Simulation summary

Task: estimate the DFT (r2SCAN) result for SiC (P63mc) (6H polytype, in shear on (0001) along [1-100], other stresses relaxed).
Answer: strain along the plane normal under 21% shear 0.6 %, strain along the plane normal under 24.5% shear 0.7 %, strain along the plane normal under 26.2% shear 0.7 % and strain along the plane normal under 26.7% shear 0.7 %

Q: What does DFT (r2SCAN) give for ZnO (P63mc) (wurtzite structure, under a constant hydrostatic pressure of 8 GPa, in shear on (0001) along [1-100], other stresses relaxed, stress and strain counted from the hydrostatic state)?
A: The strain along the plane normal under 1.4% shear is 0.0 %, the strain along the plane normal under 3.5% shear is 0.1 %, the strain along the plane normal under 7% shear is 0.2 %, the strain along the plane normal under 10.5% shear is 0.3 %, the strain along the plane normal under 14% shear is 0.5 % and the strain along the plane normal under 17.5% shear is 0.6 %.

Task: estimate the DFT (r2SCAN) result for ruthenium (P63/mmc, No. 194) (isotropic in-plane tensile strain, (11-20) orientation, out-of-plane lattice spacing optimized) (remark: past the first instability in r2SCAN).
Answer: εzz at εxx = εyy = 8% -3.8 %, εzz at εxx = εyy = 10% -4.6 %, εzz at εxx = εyy = 12% -5.5 %, εzz at εxx = εyy = 14% -6.6 %, εzz at εxx = εyy = 15% -7.2 % and εzz at εxx = εyy = 16% -9.4 %

Q: What does r²SCAN+rVV10 give for antimony telluride (R-3m, No. 166) (tetradymite structure, shear on the (0001) plane in the [2-1-10] direction, all other stress components relaxed)?
A: The strain along the plane normal under 5.7% shear is 1.2 %, the strain along the plane normal under 6.1% shear is 1.4 % and the strain along the plane normal under 7% shear is 2.0 %.